Crystal	Functional	Remark	Energy of the substitutional Pt above the most stable state of Pt there [eV]	Energy of the pair of substitutional Pt and a vacancy on Ir sites above the most stable state of Pt there [eV]
platinum diffusing through bulk iridium	DFT (PBEsol)	the same calculation in r2SCAN missed its lab check	0.00	1.74